Calculated properties

ScAgO2 (space group P63/mmc, hexagonal), -0.5% biaxial strain in the (0001) plane / PBEsol / lattice constant a 3.173 Å / cell length c 12.33 Å / ρ_calc 5.710 g/cm3 / average nearest-neighbour interatomic distance 2.068 Å / min. O–1NN distance 2.057 Å / largest O–ligand distance in the first coordination shell 2.099 Å
ordered GaP0.25As0.25Sb0.5 (space group Pmm2, orthorhombic), -0.75% uniaxial strain along [010] / r2SCAN / strain-induced change in total energy 0.492 meV atom⁻¹ / uniaxial normal stress (compression negative) -0.839 GPa
MoCu4Al3 (space group P4/mmm, tetragonal), on the lattice of MoRu4Al3 / PBEsol / electronic density of states near the Fermi level (within about 0.2 eV) 0.644 states/eV per atom / spin polarisation of the electronic states near the Fermi level 20.79 % / max. atomic spin moment ms 0.376 μB
Sr6AlFeO2 (space group Fm-3m, cubic), -0.5% uniaxial strain along [111] / MACE-MPA-0 (machine-learned potential) / min. optical phonon freq. at Γ (imag. as negative) -33.10 cm^-1
Zr2Ir (space group I4/mcm, tetragonal), +4.5% shear strain between [100] and [001] / PET-OMat-S (machine-learned potential) / min. optical phonon freq. at Γ (imag. as negative) 88.64 cm^-1
LaPtSb (space group I41md) / HISS / calculated bandgap 0.00 eV
SrAuSF (space group P4/nmm, tetragonal) / HSE06 / calculated bandgap 1.33 eV
La3GaO (space group Pm-3m) / PBEsol / calculated bandgap 0.00 eV